monoclinic HfO2 (#14), Ru(Hf), in its lowest form at each charge by DD-r2SCAN (remark: not checked against measurements) → transition level above valence band (0/-1) 3.20 eV, pressure coefficient of the transition level's height above the valence band (0/-1) 20 meV/GPa, pressure coefficient of the transition level's depth below the conduction band (0/-1) -12 meV/GPa
As2Se3 (#12), Cr(i) by hybrid DFT (HSE06) (remark: a lower state may be missing; less sure for a partly filled d or f shell; this method missed its lab check) → transition level above valence band (+2/0) 0.70 eV, transition level below conduction band (+2/0) 0.32 eV
ordered Ge0.25Si0.75 (#115), Ti(Si), an ordered alloy, on the 2g site with 2 Si + 2 Ge neighbours at a mean 2.38 Å by hybrid DFT (HSE06) (remark: less sure for a partly filled d or f shell; a charge may not be stable; this method missed its lab check) → transition level above valence band (0/-1) 0.82 eV, transition level below conduction band (0/-1) 0.11 eV
phosphorus substituting for sulfur in a free-standing 2H Janus WSSe single layer by rev-vdW-DF2 (remark: such values missed their lab check) → transition level above valence band (+1/0) -0.38 eV, transition level below conduction band (+1/0) 2.12 eV, transition level relative to the vacuum level (+1/0) -6.01 eV, transition level above valence band (0/-1) 0.56 eV, transition level below conduction band (0/-1) 1.18 eV, transition level relative to the vacuum level (0/-1) -5.08 eV
cuprite Cu2O, H(O) by G0W0@r2SCAN + r2SCAN relaxation energies (remark: spin-orbit coupling matters here, and is left out; the carriers probably lie mostly on the host's atoms; not converged with the cell's size; not checked against measurements) → transition level above valence band (+1/0) 0.88 eV
InGaZnO4 (P2/m), Co on Ga's site, with its cations ordered, net spin 3 μB at charge +1 and 4 μB at charge 0 by DFT (r2SCAN) (remark: the spin is unsure; this method missed its lab check) → transition level above valence band (+1/0) 0.25 eV, transition level below conduction band (+1/0) 1.54 eV
trigonal Te (P3121), interstitial Mo by DD-RSH-CAM (remark: an unsure finite-size correction; a lower state may be missing; spin-orbit coupling matters here, and is left out; less sure for a partly filled d or f shell; a charge may not be stable; this method missed its lab check) → transition level above valence band (+2/+1) 0.16 eV, transition level below conduction band (+2/+1) 0.29 eV, transition level above valence band (+1/0) 0.30 eV, transition level below conduction band (+1/0) 0.14 eV
4H-SiC, Ta(C), on the 2a site with 4 Si neighbours at a mean 1.89 Å by hybrid DFT (HSE06) (remark: spin-orbit coupling matters here, and is left out; less sure for a partly filled d or f shell; the host's gap may be too narrow) → transition level above valence band (+3/+2) 0.40 eV, transition level below conduction band (+3/+2) 2.74 eV, transition level above valence band (+2/+1) 1.28 eV, transition level below conduction band (+2/+1) 1.86 eV, transition level above valence band (+1/0) 2.43 eV, transition level below conduction band (+1/0) 0.71 eV
corundum-type Ga2O3, La(Ga) by hybrid DFT (HSE06) (remark: less sure for a partly filled d or f shell; the host's gap may be too narrow) → transition level above valence band (+3/+1) 0.44 eV, transition level below conduction band (+3/+1) 4.20 eV, transition level above valence band (+1/0) 0.66 eV, transition level below conduction band (+1/0) 3.98 eV
rhombohedral LiNbO3 (#161), Na(Nb) by r2SCAN with HSE06 band edges (remark: the host's gap is unsure; the carriers probably lie mostly on the host's atoms) → transition level above valence band (+1/0) 1.71 eV, transition level below conduction band (+1/0) 3.32 eV, transition level above valence band (0/-4) 1.88 eV, transition level below conduction band (0/-4) 3.15 eV
S-substitutional Re in freestanding ML 2H-MoS2 by dielectric-dependent range-separated hybrid r2SCAN (remark: a charge is only barely stable; such values missed their lab check) → transition level above valence band (0/-1) 2.71 eV, transition level below conduction band (0/-1) 0.04 eV, transition level relative to the vacuum level (0/-1) -3.95 eV
CaF2 (#225), H(F) by hybrid DFT (HSE06) (remark: the host's gap may be too narrow) → transition level above valence band (+2/0) 4.65 eV, transition level below conduction band (+2/0) 4.79 eV
O_i defect in amorphous In-Zn oxide, cation ratio In:Zn = 5:1, at a site where it rests at charge 0 as a peroxide ion, with O bonded to In at 2.24 Å, In at 2.26 Å, In at 2.48 Å, and O bonded to Zn at 1.99 Å, In at 2.16 Å, In at 2.47 Å by DFT (r2SCAN) (remark: a learned potential made the glass; not checked against measurements, and a related check on crystals missed; one site in one model) → transition level above valence band (0/-2) 0.40 eV
an extra Cu atom in organosilicate glass (SiCOH) with two methyl groups to three Si, mean over cells' lowest sites by PBEsol on r2SCAN geometries (remark: not checked against measurements; the glass is a bond-switching model; inside a band) → transition level above valence band (+2/+1) -0.40 eV
diamond cubic Si, Cl(Si), net spin 1 μB at charge +2 and 0 μB at charge +1 by DD-r2SCAN (remark: the spin is unsure; may be a broken-symmetry spin state) → transition level above valence band (+2/+1) 0.09 eV, transition level below conduction band (+2/+1) 1.06 eV
H-adatom-decorated Hf_W in isolated 1L 2H-WS2 by hybrid DFT (HSE06) (remark: the same atoms are lower as another defect; such values missed their lab check) → transition level above valence band (0/-1) 0.84 eV, transition level below conduction band (0/-1) 1.52 eV, transition level relative to the vacuum level (0/-1) -5.27 eV
A-La2O3, C(O), in its lowest form at each charge by hybrid DFT (HSE06) (remark: not checked against measurements) → transition level above valence band (0/-1) 3.01 eV, pressure coefficient of the transition level's height above the valence band (0/-1) 7 meV/GPa, pressure coefficient of the transition level's depth below the conduction band (0/-1) -2 meV/GPa
diamond-cubic Ge (Fd-3m), interstitial N by r2SCAN with HSE06 band edges + a hydrogenic model with r2SCAN's band mass (remark: an unsure finite-size correction; a lower state may be missing; spin-orbit coupling matters here, and is left out; this method missed its lab check) → transition level above valence band (0/-1) 0.01 eV, transition level below conduction band (0/-1) 0.75 eV
an adatom of Mo on free-standing monolayer phosphorene by r2SCAN+rVV10 (remark: the same atoms are lower as another defect; such values missed their lab check) → transition level above valence band (+1/0) -0.34 eV, transition level below conduction band (+1/0) 1.37 eV, transition level relative to the vacuum level (+1/0) -5.54 eV, transition level above valence band (0/-1) 1.17 eV, transition level below conduction band (0/-1) -0.14 eV, transition level relative to the vacuum level (0/-1) -4.02 eV
substitutional defect Os_Mo in an unsupported 2H-MoTe2 sheet one monolayer thick by rev-vdW-DF2 (remark: such values missed their lab check) → transition level above valence band (0/-1) 1.20 eV, transition level below conduction band (0/-1) -0.09 eV, transition level relative to the vacuum level (0/-1) -3.88 eV
BN (F-43m), interstitial Cl by r2SCAN with HSE06 band edges (remark: a lower state may be missing; the host's gap may be too narrow) → transition level above valence band (+1/0) 3.49 eV, transition level below conduction band (+1/0) 2.30 eV
YAl3N4 (#8), B(N), an ordered alloy, on the 2a site with 2 Al + 2 Y neighbours at a mean 1.99 Å by hybrid DFT (HSE06) (remark: the host's gap may be too narrow) → transition level above valence band (+4/+2) 0.93 eV, transition level below conduction band (+4/+2) 2.81 eV, transition level above valence band (0/-1) 3.55 eV, transition level below conduction band (0/-1) 0.19 eV
Cl on As's site in free-standing monolayer arsenene (buckled honeycomb) by rev-vdW-DF2 (remark: the same atoms are lower as another defect; such values missed their lab check) → transition level above valence band (0/-1) 1.48 eV, transition level below conduction band (0/-1) 0.09 eV, transition level relative to the vacuum level (0/-1) -4.01 eV
Li adsorbed on free-standing single-layer 2H-MoSe2 by r2SCAN+rVV10 + SOC (remark: a carrier spreads over the cell; such values missed their lab check) → transition level above valence band (+1/0) 1.09 eV, transition level below conduction band (+1/0) 0.37 eV, transition level relative to the vacuum level (+1/0) -4.39 eV